First-principles data

Compound & Space group & Case & Method & Remark & Result \\
\hline
Si$_{2}$Cl$_{6}$* → SiCl$_{2}$SiCl$_{3}$* + Cl* step on Si-terminated Mo$_{3}$Si(110) at a PF$_{3}$ precoverage of 3.0 nm⁻² & - & periodic surface cell of 1.35 square nanometres & harmonic transition-state theory on RPBE//rev-vdW-DF2 & the layer rearranges into a higher form than its reference, and a lower one may exist; any barrier to entering the layer is left out; may be too fast, as any rise to the separated fragments isn't counted & log10 of the unblocked reaction probability per gas-surface encounter at 300 °C (no blocking by the layer) -26.9 \\
freestanding (111)-oriented nonpolar Pbcn ZrO$_{2}$ thin film with a thickness of 5 cation layers & - & 2 adsorbed H$_{2}$O per face per 48 Å² surface unit cell, indices based on a 5.0 × 5.6 × 5.2 Å unit cell & one-shot HSE06 on r2SCAN+rVV10 orbitals and geometries & the same calculation in r2SCAN+rVV10 missed its lab check; the Pbcn crystal isn't quite a minimum; the bare film is only metastable; it may have no barrier to the lower form; only metastable & ΔE per adsorbed H$_{2}$O with respect to the clean film (negative when adsorption is favored) -1.504 eV \\
OH/H-terminated AlN(10$\bar{1}$0) (one OH on each surface Al, one H on each surface N) & - & band of the antisymmetric N-C stretch of CH3 bonded to N (3 modes per cell) at the reacting site after the step O-H* + Hf(NMe2)4 → O-Hf(NMe2)3* + HNMe2, slab model with a cell area of 0.9 nm² & rev-vdW-DF2 & the product may have lower forms & intensity-weighted average harmonic wavenumber 1145 cm⁻¹ \\
clean GaN(10$\bar{1}$0) & - & ordered monolayer of the carboxylic acid C9H18O2 (R-COOH → RCOO* + H*, R = octyl, H* on a surface anion), coverage 2.43 molecules nm⁻², 2 per surface cell & rev-vdW-DF2 & this kind of calculation missed its lab check & SAM thickness (uncoated surface's top atom to molecules' top atom, H atoms excluded) 6.4 Å \\
bare monoclinic HfO2(001) & - & surface O atom (bonded to H and 2 Hf; level with the adsorbate-free surface's top heavy atom) beside reacted hexafluoroacetylacetone (enol) (split into C5HF6O2 (on Hf and O) and H (on O)), coverage 0.95 per nm² & PBEsol ΔSCF on r2SCAN+rVV10 geometries & its lab check passed, but had no case like this; the surface is metastable, as it has a lower form; other products may be lower & O 1s BE (vs. E$_{vac}$ of the adsorbate-free surface, one-point calibration to experiment) 537.66 eV; ΔBE(O 1s) vs. the substrate peak 1.48 eV \\
amorphous phase of InGaZnO$_{4}$ (3 K/ps quench) & - & O atom (neighbours Ga at 1.81 Å (which has 4 O), Zn at 1.88 Å (4 O), In at 2.10 Å (5 O); 3.72 Å from the defect) at an O vacancy with one H 3.6 Å away (charge -1; as H on metal; the missing O was bonded to 2 In and 1 Zn; the metals nearest to the vacant site are Zn at 1.4 Å, Ga at 1.5 Å, In at 2.4 Å, Zn at 2.9 Å and Zn at 3.5 Å) & r²SCAN & not checked against measurements; a learned potential made the glass; metals trap two of the electrons, and in HSE06 such forms are almost never as stable as charge +1; without the cell's charged background, about 0.2 eV higher per unit of positive charge; with the core hole its sign may differ & O 1s XPS binding energy shift (initial-state approximation) referenced to the mean of all O sites in the defect-free film -0.66 eV; O 1s binding energy shift without final-state effects, relative to the same atom in the absence of the defect -1.09 eV \\
α-cristobalite SiO2(101) with 4.9 single silanols per nm² & - & reaction O-P(NMe2)2* + H2O → O-P(NMe2)(OH)* + HNMe2 (co-reactant's ligand exchange; following O-H* + P(NMe2)3 → O-P(NMe2)2* + HNMe2; the grafted P is bonded to one O of the surface), 1.63 nm² cell & RPBE//r2SCAN+rVV10 & not checked against measurements & reactant adsorption energy (negative if bound) -0.40 eV; reaction energy with reactants and products at infinite separation -0.48 eV; reaction energy ΔE$_{r}$ before product desorption, referenced to the separated reactants -0.90 eV; energy change on desorption of the product molecule (adsorbed → gas) 0.42 eV \\
O vacancy near the SiO$_{2}$/Al$_{0.25}$Ga$_{0.75}$N interface, polar faces of Al$_{0.25}$Ga$_{0.75}$N & - & 5.9 Å into the amorphous SiO2 from interface 1, the metal face, (0001), of Al0.25Ga0.75N against SiO2, total charge 0, reaction: among the atoms of Si-Si + a free H atom, a step that forms Si-H & RPBE & one path at one site in one model; a more direct path may be much lower; a doubtful saddle; no saddle lies above both ends; not checked against measurements & TS energy relative to the neutral site and a gas-phase H atom 0.29 eV \\
single tin adatom at the B-type step edge, with its triangular microfacet, on rhodium (111) & - & - & RPBE & - & energy change on moving from the terrace to the foot of the step -0.604 eV \\
amorphous In-Ga-Zn oxide (In:Ga:Zn = 5:1:6) & - & mean spectrum of 56 random O atoms, defect-free, 1 eV broadening, energy scale calibrated to ZnO's measured peak & r2SCAN with half a core hole & such values missed their lab check; a learned potential made the glass & X-ray absorption onset E$_{onset}$ at the O K edge (0.25 Mb criterion) 531.47 eV; absorption-weighted mean photon energy ⟨E⟩ at the O K edge from 528 to 548 eV 538.58 eV; X-ray absorption peak energy E$_{p}$ (O K edge, 1st of 2 peaks) 534.3 eV; O K-edge XAS peak position (peak 2 of 2) 537.5 eV \\
Al$_{2}$O$_{3}$ in non-crystalline form & - & one triplet O2 molecule, at one cell's bottleneck, in a ring of 5 Al and 5 O atoms, centred 1.92 Å from the nearest atom of the undisturbed glass, closest contact O to Al 2.14 Å & rev-vdW-DF2 on r2SCAN+rVV10 geometries & not checked against measurements; a learned potential made the glass; the search can miss sites where the gas takes an electron or reacts; for the intact gas, which may also react with the glass; the gas is partly an ion, which semilocal DFT favours; some of the gas's spin passes to the glass; a lower path may be missing & activation energy of permeability (peak of the lowest-barrier path across the glass, gas-phase reference) 3.66 eV; energy barrier for diffusion along the easiest path through the glass (highest point minus lowest-energy site) 3.06 eV \\
a shorted capacitor of polar (Pca21) Hf0.5Zr0.5O2 (001) between Mo(110) electrodes & - & 8 cation planes thick, ordered alloy, bcc Mo strained to fit the film, single domain, polarization counted from cubic fluorite, with Sn in place of all the outermost cations at its top interface, polarized toward the top interface, at the interface that the polarization points toward & r2SCAN+rVV10 & not checked against measurements; an interface reacted & O(film)–Mo(electrode) contacts per unit interface area 21.5 per nm²; smallest interatomic separation between film-side O and electrode-side Mo 2.03 Å; average O–Mo contact length (O in the film, Mo in the electrode) 2.12 Å; Sn(film)–Mo(electrode) contacts per unit interface area 16.4 per nm²; smallest interatomic separation between film-side Sn and electrode-side Mo 2.79 Å; average Sn–Mo contact length (Sn in the film, Mo in the electrode) 3.15 Å \\
amorphous In-Ga-O with In:Ga = 2:1 & - & In atom (bonded to 6 O; 3.01 Å from the defect) at interstitial H (charge +1; as a hydroxyl; nearest metals Ga at 2.3 Å, In at 2.4 Å, Ga at 2.6 Å, In at 3.0 Å and In at 3.4 Å) & r²SCAN & such values missed their lab check, which had only other elements; a learned potential made the glass & QCC C_Q for In-115 -204 MHz; quadrupolar asymmetry parameter η$_{Q}$ 0.76 \\
reaction MoH2Cp2* → MoH2(cyclo[CCHCHCHCH])(Cp)* + H* on Mo(321) precovered with 10.8 O per nm² & - & periodic surface cell of 1.67 square nanometres & RPBE//rev-vdW-DF2 & an adsorbate's ring lies on the surface, and has nearly left its metal; an adsorbed state may be short-lived; it may split as it lands; the barrier may be too low, as DFT didn't follow the whole path; the path may rise further; only an estimate, as no saddle converged; the reactant is unbound in this method, so this means little & activation energy (E$_{a}$) relative to the adsorbed reactant state 0.29 eV \\
Si–Si bond rupture on H₂O attack in aqueous medium (silicon represented by the cluster Si(OH)$_{3}$–SiH$_{2}$F) & - & associative pathway in pure water, 3 extra explicit H2O & DLPNO-CCSD(T)/CBS//B3LYP-D4 plus ωB97M-V/SMD solvation & this method missed its lab check & Gibbs free energy of the product complex relative to the separated reactants at 25 °C -104.2 kJ/mol \\
Cu(111) (clean surface) & - & surface Cu atom (bonded to 9 Cu, and to Sn of the adsorbate; 0.2 Å below the adsorbate-free surface's top heavy atom) beside intact adsorbed Sn(OMe)4, adsorbed at an areal density of 1.14/nm² & RPBE ΔSCF on r2SCAN+rVV10 geometries & its lab check passed, but had no case like this; partly dissociated, with a bond stretched by over 18% & E$_{B}$(Cu 2p3/2) (E$_{F}$ = 0, calibrated to one experimental line) 933.07 eV; ΔBE(Cu 2p3/2) vs. the substrate peak 0.26 eV \\
the reaction Ru(hfac)2(CO)2* → Ru(hfac)(CO)2* + hfac* on Ru(0001) precovered with 5.0 O per nm² & - & 1.59 nm² cell, hfac: hexafluoroacetylacetonate & r2SCAN+rVV10//rev-vdW-DF2 & the same calculation in rev-vdW-DF2 missed its lab check on clean surfaces' barriers; the barrier may be too high, as the path starts above the reactants' lowest state; any barrier to entering the layer is left out; DFT didn't follow the whole path & TS energy vs. gas-phase reactant -1.93 eV \\
Si3Ge (P-4m2) with In on 3.12% of the Ge sites (3.8×10²⁰ cm⁻³) & - & ordered alloy, periodic array of neutral dopants, at the undoped r2SCAN lattice, no spin-orbit coupling & LAK on r2SCAN geometries & the same calculation in HSE06 missed its lab check & calculated Δ(E$_{C}$ − E$_{V}$) of the pristine host with the same density p of jellium-compensated holes 0.007 eV; conductivity effective mass of the undoped host with an equal hole concentration in jellium 0.340 mₑ; unscreened Drude plasma frequency of the pure host with equivalent jellium-compensated hole doping 1.24 eV \\
the reaction CHCHCHCHCH* → CHCHCH* + C2H2* on Co/Si-terminated CoSi2(110) & - & - & harmonic transition-state theory on RPBE//rev-vdW-DF2 & - & log10 of the forward rate constant in s⁻¹ at 200 °C 3.0; log10 of the forward rate constant in s⁻¹ at 300 °C 4.7; log10 of the forward rate constant in s⁻¹ at 400 °C 5.9; log10 of the reverse rate coefficient in s⁻¹ per surface site at 300 °C, for unit coverages of the reacting species -2.7 \\
wurtzite BeO & - & H interstitial (H$_{i}$), M$_{tot}$ = 0 μ_B at q = +1, M$_{tot}$ = 1 μ_B at q = 0, metastable state at q = +1 & HSE06 & one charge is never the lowest (negative U); one vibration describes it poorly; from an extrapolated curve; such barriers missed their lab check, and real ones can be far lower & classical activation energy for electron capture at charge +1, from the CC diagram 0.02 eV; Marcus barrier for electron capture in charge state +1 0.00 eV \\
As replacing one Se atom in isolated 1L pentagonal PdSe$_{2}$ & - & - & HSE06 & such values missed their lab check & (0/-) CTL above the VBM 1.39 eV; (0/-) CTL below the CBM 0.82 eV; ε(0/-1) vs. vacuum -4.58 eV \\
wet-etch step in which HF and H3O⁺ in water jointly break the Nb-O bond of the Nb2O5 cluster model NbO(OH)2-ONbO(OH)2 & - & explicit solvation by 3 extra waters, 1 molar etchant in preassociated form, bond from metal to entering group formed first & PBE0-D3(BJ)/SMD//B3LYP-D4 & this method missed its lab check; a structure keeps a stray imaginary mode; includes the metal's uptake of water; the metal may hold too few waters; forms with a further bridge, which can be much lower, were left out & Gibbs energy change ΔG for forming the prereaction complex from the separated reactants at 25 °C -20.4 kJ/mol \\
W(110) (clean surface) & - & surface W atom (bonded to 10 W, and to C and Zn of the adsorbate; 0.2 Å above the adsorbate-free surface's top heavy atom) beside intact adsorbed ZnEt2, adsorbed at an areal density of 0.88/nm² & PBEsol ΔSCF on r2SCAN+rVV10 geometries & its lab check passed, but had no case like this; at best metastable, as a reacted form is lower & E$_{B}$(W 4f7/2) (E$_{F}$ = 0, calibrated to one experimental line) 31.21 eV; ΔBE(W 4f7/2) vs. the substrate peak -0.19 eV \\
interstitial H near the interface of SiO2 on GaN(1-100) & - & 0.1 Å into the amorphous SiO2 from interface 1, bonded to 1 O at charge +1, bonded to 1 Si at charge -1 & r²SCAN & one site in one model; the H stays a proton, with its electrons on the stack's own atoms; its depth differs with its charge; the same calculation in HSE06 missed its lab check & Hubbard U of the defect level, U_eff, with q = 0 as the middle charge state -0.94 eV \\
Hf$_{0.5}$Zr$_{0.5}$O$_{2}$ + 6.25 at.% Mg (cation basis), orthorhombic Pbca, antipolar, with 3.12% of O sites empty to balance the dopant charge & - & ε$_{xx}$ = ε$_{yy}$ = -2% referred to the polar phase's (111) plane, this phase's own lowest-energy orientation, one SQS realization, Hf$_{15}$Zr$_{15}$Mg$_{2}$O$_{62}$ & PBEsol & not checked against measurements & shortest pseudocubic lattice parameter 4.969 Å; middle pseudocubic lattice parameter 5.049 Å; longest pseudocubic axis 5.174 Å \\
a-InGaZnO (In:Ga:Zn = 4:1:1) & - & O atom (bonded to 3 In; 3.30 Å from the defect) at interstitial H (charge +1; as a hydroxyl; nearest metals In at 2.4 Å, In at 2.6 Å, In at 2.7 Å, Ga at 2.8 Å and Ga at 2.8 Å) & LAK on r2SCAN geometries & such values missed their lab check; a learned potential made the glass; includes a lasting rearrangement of the glass; the sign means little, as η is near 1 & ¹⁷O quadrupolar coupling constant C_Q -5.31 MHz \\
polar orthorhombic Hf$_{0.5}$Zr$_{0.5}$O$_{2}$ (S.G. 29, Pca21), 3.12% O site vacancies, uncompensated & - & ε$_{xx}$ = ε$_{yy}$ = +2% referred to the polar phase's (111) plane, this phase's own lowest-energy orientation, one SQS realization, Hf$_{16}$Zr$_{16}$O$_{62}$ & PBEsol & not checked against measurements & shortest pseudocubic lattice parameter 5.068 Å; middle pseudocubic lattice parameter 5.081 Å; longest pseudocubic axis 5.286 Å \\
TiAl$_{3}$ & I4/mmm, #139 & S$_{i}$ migration, highest saddle point for 3D diffusion, S coordinated by 4 Al and 1 Ti, host Al displaced from lattice sites & r²SCAN & - & minimum S-Al distance 2.11 Å; minimum S-Ti distance 2.39 Å; off-center displacement of S from the vacancy at the nearest ideal Al site 1.13 Å; site-to-site distance d for the S jump 1.70 Å \\
F⁻-induced Si–O bond scission in the SiO$_{2}$ model cluster SiF$_{3}$-OSiH$_{3}$ in water & - & with 6 extra explicit water molecules and 1 M etchant, via an associative route & r2SCAN-D4/SMD//B3LYP-D4 & this method missed its lab check; no saddle was found, so a constrained structure stands in for it & relative Gibbs energy of TS1 (Si-F formation, 25 °C, separated reactants taken as zero) 15.7 kJ/mol \\
Ru$_{2}$Al$_{3}$ & I4/mmm, #139 & C atoms dispersed at random in the lattice interstices, defect-to-lattice-site ratio 6.0:100, frozen ions, orientationally averaged & PBEsol + Kubo-Greenwood & not checked against measurements & residual resistivity ρ$_{0}$ 180 micro-ohm cm; residual electrical resistivity normalized by defect concentration 30 μΩ cm per % of sites \\
amorphous In-Ga-O with In:Ga = 1:1 & - & O atom (bonded to 2 In and 1 Ga; 3.10 Å from the defect) at an O vacancy (charge 0; the missing O was bonded to 3 In and 1 Ga; nearest metals Ga at 1.5 Å, In at 2.0 Å, In at 2.4 Å, In at 2.5 Å and Ga at 3.5 Å) & r²SCAN & such values missed their lab check; a learned potential made the glass & ¹⁷O quadrupolar coupling constant C_Q 4.57 MHz; quadrupolar asymmetry parameter η$_{Q}$ 0.28 \\
a-InGaZnO (In:Ga:Zn = 1:1:4) & - & In atom (bonded to 5 O; 3.97 Å from the defect) at an O vacancy holding one H (charge -1; as H on metal; the missing O was bonded to 1 In, 1 Ga and 2 Zn; nearest metals Ga at 1.9 Å, Zn at 2.1 Å, In at 2.4 Å, Zn at 2.6 Å and In at 3.3 Å) & LAK on r2SCAN geometries & such values missed their lab check, which had only other elements; a learned potential made the glass; it may ionize in a larger cell; metals trap two of the electrons, and in HSE06 such forms are almost never as stable as charge +1 & QCC C_Q for In-115 71 MHz \\